DFT results

Formula & Theory & Energy relative to the starting structure [eV] \\
\hline
Si: silicon with 4 Si added, in charge state +2, structure f077d5 & PBEsol & 0.22 \\